Calculated properties

Q: What does r2SCAN give for monoclinic RaTeO3 (P2_1/m, no. 11)?
A: The valence-band separation Ev1 − Ev2 is 0.00 eV.

Q: What does r2SCAN+rVV10 give for LiTaCl6 (P-31m)?
A: The valence-band separation Ev1 − Ev2 is 0.30 eV.

Q: What does r2SCAN+rVV10 give for monoclinic C2H6N2O (P2_1/c, no. 14)?
A: The valence-band separation Ev1 − Ev2 is 0.00 eV.

Task: estimate the r2SCAN+rVV10 result for orthorhombic Ba2LaAlS5 (Cmc2_1, no. 36).
Answer: valence-band separation Ev1 − Ev2 0.00 eV

Q: What does r2SCAN give for tetragonal HgGaAlS4 (I-4, no. 82)?
A: The valence-band separation Ev1 − Ev2 is 0.00 eV.

Q: What does r2SCAN+rVV10 give for triclinic C14H12N4O5 (P-1, no. 2)?
A: The valence-band separation Ev1 − Ev2 is 0.06 eV.

Task: estimate the r2SCAN result for monoclinic Ag2HfF6 (C2/c, no. 15).
Answer: valence-band separation Ev1 − Ev2 0.00 eV

Q: What does r2SCAN+rVV10 give for tetragonal Ba5Sb2OS (P4/mmm, no. 123)?
A: The valence-band separation Ev1 − Ev2 is 0.00 eV.